First-principles data

compound	symmetry	case	theory	minimum swap energy ΔE_swap over pairs of unlike atoms [eV]
Hf5Si4	P41212	-	r2SCAN meta-GGA	3.71
PaIrSn	F-43m	elements: metals	r2SCAN meta-GGA	2.96